First-principles data

r2SCAN+D3(BJ) gives substitutional I on the Se site (I_Se) (site 2 of 3) in Hg₆SSe₅ [C2, No. 5] (1/15 substitution) a calculated largest energy gap near the Fermi level of 0.805 eV and a calculated energy separation between the highest filled and lowest empty states of 0.000 eV.
DFT-r2SCAN gives Ga₃Ir₄La₂Sc [C222, No. 21] a cell length a of 6.007 Å, a unit-cell edge length b of 6.009 Å and a c-axis lattice parameter of 10.82 Å.
DFT-r2SCAN predicts that Se₃Ta₂ [P2₁/m, No. 11] has an atomic volume of 20.3 Å3/atom.
PBEsol+DMFT predicts that Sb substituting for Fe (next to 8 Fe) in Fe3Al [Fm-3m] (1 in 24) has a maximum long-time d-shell magnetic moment in the paramagnetic phase of 2.270 μB and a max. instantaneous d moment of 2.575 μB.